Al6 In1 N7 in Imm2, substitutional Mg on the Al site (Mg_Al) (site 2 of 3), 8.33% Mg doping
functional: HSE06
remark: doubtful: the moment doesn't fit the electron count, so bands are partly filled on this k-mesh
calculated widest gap near the Fermi level: 2.647 eV
calculated gap between filled and empty levels: 0.000 eV
net spin moment of the cell: 0.500 μB
largest spin moment on one atom: 0.186 μB

α-OsP4
functional: DD-r²SCANH
calculated widest gap near the Fermi level: 1.152 eV
calculated gap between filled and empty levels: 1.152 eV
observed: band gap = 0.4 eV (r, CdP4 type, powder, 300 to 500 K, thermal gap, twice the resistivity activation energy, resistivity vs temperature)